monoclinic ZrO2 [#14], Al substitutional on Zr next to a Si substitutional on Zr, charge -1, atom: O with 1 Si at 1.66 Å, 1 Al at 1.98 Å and 1 Zr at 2.19 Å, 1.7 Å from the defect
functional: DFT (r2SCAN)
O Bader charge q (ground state): -1.56 e
change in O Bader charge relative to the perfect crystal: -0.26 e

monoclinic HfO2, Si substitutional on Hf next to interstitial Cu, charge -1
functional: DFT (r2SCAN)
2-atom average QTAIM charge for the lower-valued of 2 kinds of O site 2.3 Å from the defect centre: -1.48 e
net Bader charge of one oxygen atom located 2.3 Å from the center of the defect, for the higher-valued of 2 kinds of site there: -1.30 e
mean Bader charge on 2 O atoms at 2.4 Å from the defect centre: -1.30 e
Bader charge on a single O atom at 2.5 Å from the defect centre, the lower of 2 distinct values there: -1.49 e
net Bader charge of one oxygen atom located 2.5 Å from the center of the defect, for the higher-valued of 2 kinds of site there: -1.30 e
Bader charge of one O atom 3.1 Å from the defect center: -1.30 e

α-cristobalite SiO2(101) with 4.9 single silanols per nm², O atom (in C4H13N2O3Si; bonded to H and O; accepting an H bond from O, donating an H bond to O) of the adsorbed product of the step O-SiH(NMe2)2* + O3 → O-Si(NMe2)2(OOOH)* (earlier: SiH(NMe2)3 binds at O-H and loses NMe2 as HNMe2), coverage 0.61 per nm²
functional: r2SCAN on r2SCAN+rVV10 geometries
remark: the product may have lower forms; less sure, as electrons probably drifted into a level that the hole pulls down
final-state partial charge on O from Bader analysis, including the charge of the core hole: -0.45 e
gain in QTAIM electron population of the adsorbate due to the core hole (exaggerates the charge transfer): 0.09

corundum (Al2O3), Mg substitutional on Al next to interstitial Cu, charge 0
functional: DFT (r2SCAN)
Bader charge of one O atom 4.6 Å from the defect center: -1.68 e